{"compound": "interstitial O in amorphous InGaZnO4 of low density (4.75 g/cm³)", "system": "at a site where it rests at charge 0 as a peroxide ion, with O bonded to Ga at 1.91 Å, Zn at 2.03 Å, and O bonded to Ga at 1.89 Å, Zn at 2.20 Å, Fermi level at the conduction band minimum, against ½O2", "method": "DD-PBE0", "remark": "a learned potential made the glass; not checked against measurements, and a related check on crystals missed; one site in one model", "E_form, charge state 0 [eV]": 0.99, "E_form, charge state -2 [eV]": -2.21}
{"compound": "Ag(001)/P4mm-KNbO3(001)/Ag(001) junction in short circuit", "system": "16-cation-layer film, bottom/top termination NbO2/KO, fcc-Ag strained to the film lattice, abrupt monodomain model, upward polarization obtained by spontaneous switching of the downward state", "method": "PBEsol with a finer k-mesh on r2SCAN+rVV10 geometries", "remark": "the same calculation in HSE06 missed its lab check; sensitive to the k-mesh; carriers spilled into the film in r2SCAN+rVV10, so barriers and fields reflect a pinned band edge, not the interface", "electron Schottky barrier height with polarization pointing away from the interface [eV]": -0.48, "electron barrier height for polarization directed toward the interface [eV]": 0.62, "hole barrier height for polarization directed away from the interface [eV]": 2.04, "hole Schottky barrier height with polarization pointing toward the interface [eV]": 0.94}
{"compound": "wurtzite AlN", "space_group": "P6_3mc, no. 186", "system": "Al-site P (P_Al), charge -1, spin 1/2, about Cs symmetry, nucleus: Al with 4 N at 1.87 to 1.90 Å, 5.81 Å from the atom with the most spin, mean of 2 alike", "method": "r2SCAN on HSE06 geometries", "remark": "this charge is never the stable one", "e²qQ/h of ²⁷Al [MHz]": 1.99, "Voronoi spin population of the atom [electrons]": 0.002}
{"compound": "SiOCH, modeled as methylated amorphous SiO2 with 2.8 Si-CH3 and 1.4 OH per nm²", "system": "reaction O-H* + Hf(NMe2)4 → O-Hf(NMe2)3* + HNMe2 (Hf(NMe2)4 = tetrakis(dimethylamido)hafnium) at a full inhibitor layer of bis(dimethylamino)dimethylsilane (bound by SiMe2(NMe2)2 + H* → SiC4H12N* + C2H7N; 0.7 per nm²), surface cell area 1.45 nm²", "method": "optB88-vdW//r2SCAN+rVV10", "remark": "not checked against measurements; one patch of a glass that a learned potential made; the slab may have a lower form; the top may be a constrained point on the way into the layer", "energy of the transition state with respect to the separated reactants [eV]": -0.61}
{"compound": "amorphous In2O3", "system": "In atom (bonded to 5 O; 3.52 Å from the defect) at an O vacancy (charge +2; the missing O was bonded to 4 In; nearest metals In at 2.1 Å, In at 2.2 Å, In at 2.3 Å, In at 2.7 Å and In at 3.5 Å)", "method": "r2SCAN", "remark": "not checked against measurements; a learned potential made the glass; the structure isn't a minimum in HSE06; includes a lasting rearrangement of the glass; without the cell's charged background, about 0.2 eV higher per unit of positive charge; with the core hole its sign may differ", "ΔE_B(In 1s, initial state) with respect to the pristine-film In average [eV]": 0.48, "initial-state In 1s core-level binding energy shift relative to the same atom in the defect-free structure [eV]": 0.33}
{"compound": "reaction Ru(C6H6)(chd)* → Ru(cyclo[CCHCHCHCHCH])(chd)* + H* on Ru(0001) precovered with 2.5 CN per nm²", "system": "1.59 nm² cell, chd: 1,3-cyclohexadiene", "method": "harmonic transition-state theory on RPBE//rev-vdW-DF2", "log10(k_f/s⁻¹) at 200 °C": 6.8, "log10(k_f/s⁻¹) at 300 °C": 7.9, "log10(k_f/s⁻¹) at 400 °C": 8.7, "common logarithm of the rate constant of the back reaction in s⁻¹ per site, at 300 °C and unit coverages": -7.9}
{"compound": "O-vacancy defect near the interface between SiO2 and Si(001)", "system": "5.9 Å into the amorphous SiO2 from interface 1, total charge 0, reaction: Si-Si + HF → Si-F + H-Si", "method": "r2SCAN + transition-state theory with a kT/h prefactor", "remark": "one path at one site in one model; not checked against measurements", "log₁₀ of the forward reaction rate (s⁻¹) including zero-point energy at 125 °C": 6.3, "log₁₀ of the forward reaction rate (s⁻¹) including zero-point energy at 400 °C": 9.3, "log10(k_reverse [s⁻¹]) at 125 °C, incl. ZPE": -18.9, "log10(k_reverse [s⁻¹]) at 400 °C, incl. ZPE": -5.7}
{"compound": "monoclinic HfO2(-111) hydroxylated to 2.3 bridged and 2.3 terminal OH groups/nm²", "system": "Cl atom (in ClSi; bonded to Si, and to Hf of the surface) of reacted SiCl2 (split into ClSi (on Hf and O) and Cl (on Hf)), coverage 0.76 × 10¹⁴ cm⁻²", "method": "r2SCAN ΔSCF on r2SCAN+rVV10 geometries", "remark": "not checked against measurements; other products may be lower", "Cl 2p3/2 binding energy shift relative to Cl bonded to Si in gas-phase SiCl2 [eV]": -1.85, "initial-state component of the Cl 2p3/2 binding energy shift with respect to Cl bound to Si in gaseous SiCl2 [eV]": -0.42, "screening contribution to the Cl 2p3/2 binding energy shift with respect to Cl bound to Si in gaseous SiCl2 [eV]": -1.43}
{"compound": "interstitial Ag in amorphous W2C", "system": "initially placed in the largest voids and relaxed, averaged over sites", "method": "r2SCAN", "remark": "a learned potential made the glass", "Bader partial charge of silver at rest, not at the saddle point [e]": -0.34, "atoms-in-molecules (AIM) volume of Ag at its stable site [Å^3]": 14.9, "Ag magnetic moment at the energy minimum [μB]": 0.0, "shortest Ag–X distance (X = any atom), relaxed geometry [Å]": 2.32}
{"compound": "a-SiO2/a-InGaZnO4 stack (model 2)", "system": "O atom (bonded to 2 Ga at 1.82 to 1.90 Å and 1 Zn at 1.97 Å; 7.0 Å into the amorphous InGaZnO4 from the interface) in a stack", "method": "HSE06 ΔSCF", "remark": "atoms' shifts narrowly missed their lab check; one small model of the interface", "O 1s binding energy shift relative to the average inside the amorphous InGaZnO4 [eV]": -0.28}
{"compound": "a-In-Ga-O (cation ratio In:Ga = 1:2)", "system": "O atom (bonded to 1 In and 2 Ga; 3.11 Å from the defect) at an O vacancy holding one H (charge +1; as H on metal; the missing O was bonded to 4 Ga; nearest metals Ga at 1.8 Å, Ga at 2.0 Å, Ga at 2.2 Å, Ga at 2.2 Å and Ga at 3.3 Å)", "method": "HSE06 on r2SCAN geometries", "remark": "such values missed their lab check; a learned potential made the glass", "¹⁷O quadrupole coupling C_Q (eQV_zz/h) [MHz]": 5.64}
{"compound": "atomic bromine overlayer on the silicon-terminated (021) face of C49-TiSi2 (unit cell with a < c < b)", "system": "supercell area of 1.36 nm²", "method": "optB88-vdW//rev-vdW-DF2", "remark": "not checked against measurements", "average formation energy per adsorbate at a coverage of 0.7 nm⁻², relative to gas-phase Br2 [eV]": -2.03, "average formation energy per adsorbate at a coverage of 3.7 nm⁻², relative to gas-phase Br2 [eV]": -1.96, "average formation energy per adsorbate at a coverage of 5.2 nm⁻², relative to gas-phase Br2 [eV]": -1.91, "average formation energy per adsorbate at a coverage of 7.4 nm⁻², relative to gas-phase Br2 [eV]": -1.81}
{"compound": "the gas-phase dissociative electron attachment e⁻ + SiOFBr → SiOF⁻ + Br", "method": "B2GP-PLYP-D3(BJ)//ωB97X-D3(BJ)", "remark": "not checked against measurements", "thermochemical threshold at 0 K [eV]": 0.77}
{"compound": "aqueous [Co(HO2)3(H2O)3]⁻ ion", "system": "octahedral, quartet, ligand bound by 3 O, protonated at O ×3; ligand, in any protonation state: peroxide", "method": "ωB97M-V/SMD//B3LYP-D4 with no outer waters", "lowest Wiberg bond order from Co to the ligand's O": 0.21, "highest Wiberg bond order from Co to the ligand's O": 0.28, "lowest Co–OH2 Wiberg bond index": 0.11, "largest Co–O(water) Wiberg bond index": 0.12}
{"compound": "Si-I", "system": "Sn–vacancy complex (Sn_Si–V_Si), charge +1, spin 1/2, about C2h symmetry, nucleus: Si with 3 Si at 2.34 to 2.39 Å and 1 Sn at 2.89 Å, 3.86 Å from the atom with the most spin, mean of 4 alike", "method": "DD-PBE0 on HSE06 geometries", "remark": "sensitive to the k-mesh; rough, as it's sensitive to the k-mesh; the isotropic part lacks core polarization", "isotropic hyperfine constant a(²⁹Si) [MHz]": -28.5, "anisotropic part b of the silicon-29 hyperfine interaction (where A∥ = a + 2b) [MHz]": -5.84}
{"compound": "the first transition state in the aqueous cleavage of the Si-C bond of Si(OH)3-CH2SiH3 (a cluster model of SiC or SiCO) by OH⁻", "system": "4 further explicit waters, etchant at 1 mol/L, associative path; at this point: Si-O forms and H transfer", "method": "ωB97M-V/SMD//B3LYP-D4", "Si-C Wiberg bond order (bond to the leaving group)": 0.77, "IAO partial charge of the central Si [e]": 1.78, "IAO charge on the leaving C [e]": -1.11, "Wiberg bond index (WBI) for the incipient Si–O bond": 0.23}